Calculated properties

When the reaction [C2H5O]* + Hf(MeCp)2Me(OMe) → Me* + [C2H5O]Hf(MeCp)2(OMe) (Hf(MeCp)2Me(OMe) = methoxo(methyl)bis(methylcyclopentadienyl)hafnium) at a full inhibitor layer of ethanol (bound by EtOH + OH* → C2H5O* + H2O; 5.9 per nm²), less one molecule per cell, on a-HfO2 with an OH site density of 6.7 sites/nm² (1.19 nm² surface unit cell, gas-phase pressure of 10 Pa) is calculated with transition-state theory on optB88-vdW//r2SCAN+rVV10 (remark: not checked against measurements; from a constrained structure, not a true saddle; one patch of a glass that a learned potential made; with estimated vibrations), the log10 of the site-normalised net rate (s⁻¹) at 150 °C, parallel reactions not considered is -25.3, the log10 of the site-normalised net rate (s⁻¹) at 250 °C, parallel reactions not considered is -21.2 and the log10 of the site-normalised net rate (s⁻¹) at 350 °C, parallel reactions not considered is -18.5.